DFT results

DFT-PBEsol predicts that tetragonal Sn2ZnCdAs4 in I-4, tetragonal (at 4.5 GPa) has a lowest optical phonon at the zone centre (negative if imaginary) of 36.43 cm⁻¹.
PET-OMat-S (machine-learned potential) predicts that fluorite-type CoSi2 in Fm-3m (+6.75% shear strain between [110] and [001]) has a lowest optical phonon at the zone centre (negative if imaginary) of 301.3 cm⁻¹.
DFT-HSE06 predicts that tetragonal GePb2C2Sn in I-4m2, tetragonal has a lowest optical phonon at the zone centre (negative if imaginary) of 43.43 cm⁻¹.
PET-OMat-S (machine-learned potential) predicts that tetragonal cadmium diarsenide (CdAs2) in I4122, tetragonal (uniaxial strain ∥ [110]: -1.5%) has a lowest optical phonon at the zone centre (negative if imaginary) of 45.59 cm⁻¹.
DFT-r2SCAN gives orthorhombic Mg2Cd2S3Se in Pmm2, orthorhombic (at 3 GPa) a lowest optical phonon at the zone centre (negative if imaginary) of 42.88 cm⁻¹, a mean electronic relative permittivity of 4.700 and a long-wavelength refractive index (mean over directions) of 2.168.
DFT-HSE06 predicts that Na2ScPS4 in P2/m has a lowest optical phonon at the zone centre (negative if imaginary) of -252.2 cm⁻¹.
DFT-PBEsol gives InGa3P2Sb2 in P3m1 (-1.5% biaxial strain in the (0001) plane) a lowest optical phonon at the zone centre (negative if imaginary) of 35.44 cm⁻¹.
DFT (LDA) gives monoclinic TlRbS5 in Cm, monoclinic a lowest optical phonon at the zone centre (negative if imaginary) of 44.10 cm⁻¹.
MACE-MPA-0 (machine-learned potential) predicts that tetragonal Fe5SiAs in P4/mmm, tetragonal (remark: doubtful: it relaxed to a cell whose proportions differ from the given one's by over 8%) has a lowest optical phonon at the zone centre (negative if imaginary) of 95.33 cm⁻¹.
DFT-r2SCAN gives orthorhombic Ru4Sr2Si2AsP in Amm2, orthorhombic (uniaxial strain ∥ [010]: -3%) a lowest optical phonon at the zone centre (negative if imaginary) of 112.1 cm⁻¹.
DFT-PBEsol predicts that trigonal Al3Ga5N8 in P3m1, trigonal has a lowest optical phonon at the zone centre (negative if imaginary) of 63.36 cm⁻¹, a mean electronic relative permittivity of 5.342, a long-wavelength refractive index (mean over directions) of 2.311 and a birefringence (extraordinary less ordinary index) of 0.035.
DFT-HSE06 gives monoclinic HgCu2SiSeS2Te in Cm, monoclinic (uniaxial ε_[100] = -1.5%, ε⊥ = 0) a lowest optical phonon at the zone centre (negative if imaginary) of 20.15 cm⁻¹.